## amorphous InGaZnO4 of low density (4.75 g/cm³), O atom (bonded to 1 Ga and 2 Zn; to 2 Ga and 2 Zn without the defect; 2.74 Å from the defect) at an O vacancy holding two H (charge +2; as one H on metal and a hydroxyl; the missing O was bonded to 1 In, 1 Ga and 1 Zn; nearest metals Ga at 1.8 Å, In at 2.1 Å, Zn at 2.6 Å, Ga at 3.1 Å and Zn at 3.8 Å)
HSE06 on r2SCAN geometries results
remark: such values missed their lab check; a learned potential made the glass
nuclear quadrupole coupling constant C_Q of ¹⁷O: 4.04 MHz